Computed values

Ru3Rh2CoAl6 (Immm) by LDA (remark: doubtful: it includes the strain energy of another functional's geometry) => E_f -0.82 eV/atom
TiV2Sn (P4_2/mmc) by LDA (remark: doubtful: it includes the strain energy of another functional's geometry) => E_f -0.13 eV/atom
GdCo9Si2 (I4_1/amd) by PET-OMat-S (machine-learned potential) => E_f -0.30 eV/atom
Bi4MoWO12 (C2) by GGA-PBEsol => E_f -1.71 eV/atom
BaIrSnGe (P4/nmm) by r2SCAN+D3(BJ) => E_f -0.60 eV/atom
La3Co3Sb (P63/m) by GGA-PBEsol => E_f -0.34 eV/atom
SrMnRhGe2 (I-4m2) by OFR2 (remark: doubtful: it includes the strain energy of another functional's geometry) => E_f -0.59 eV/atom
MgCd2Se3 (P-3m1) by PET-OMAD-S (machine-learned potential) => E_f -0.72 eV/atom